DFT results

MoO(C₂H₅)Cl₂* → MoOCl₂* + C₂H₅* on Mo(110)
functional: r²SCAN+rVV10//rev-vdW-DF2
remark: the same calculation in rev-vdW-DF2 missed its lab check; the saddle is mainly another motion than the bond's breaking; further bonds break past the saddle
activation barrier from the adsorbed reactant: 0.38 eV

AlHCl₂_ads → AlHCl_ads + Cl_ads on aluminum-terminated Al₃Ta(110)
functional: optB88-vdW//rev-vdW-DF2
remark: the same calculation in rev-vdW-DF2 missed its lab check; the top lies below the separated reactants or products
activation barrier from the adsorbed reactant: 0.55 eV
energy of the transition state relative to the gas-phase reactant: -1.59 eV

W(C₂H₄)F₅* → WF₅* + C₂H₄* on W(110)
functional: optB88-vdW//rev-vdW-DF2
remark: the same calculation in rev-vdW-DF2 missed its lab check; a bond is so stretched that an adsorbate may be little more than its pieces; the saddle is mainly another motion than the bond's breaking
activation barrier from the adsorbed reactant: 0.17 eV

SiHCl₃* → SiCl₃* + H* on the Si-terminated (101̄1) surface of hexagonal MoSi₂
functional: r²SCAN+rVV10//rev-vdW-DF2
remark: the same calculation in rev-vdW-DF2 missed its lab check; DFT didn't follow the whole path
activation barrier from the adsorbed reactant: 0.32 eV
energy of the transition state relative to the gas-phase reactant: -0.10 eV

the reaction SiBrCl2* → SiBrCl* + Cl* on Si-terminated Mo3Si(110)
functional: optB88-vdW//rev-vdW-DF2
remark: the same calculation in rev-vdW-DF2 missed its lab check
activation barrier from the adsorbed reactant: 0.35 eV

the reaction NHNH* → NHN* + H* on Cu(111)
functional: RPBE//rev-vdW-DF2
activation barrier from the adsorbed reactant: 1.15 eV
energy of the transition state relative to the gas-phase reactant: 1.06 eV

Cl loss from SiCl₃N(CH₃)₂* to give SiCl₂N(CH₃)₂* and Cl* on the Si-terminated (210) facet of TiSi (axis convention b < c < a)
functional: RPBE//rev-vdW-DF2
remark: the reactant is unbound in this method, so this means little
activation barrier from the adsorbed reactant: 0.64 eV

reaction (Cp)* → CHCHCHCHCH* on Si-terminated CoSi2(111)
functional: r²SCAN+rVV10//rev-vdW-DF2
remark: the same calculation in rev-vdW-DF2 missed its lab check
activation barrier from the adsorbed reactant: 0.93 eV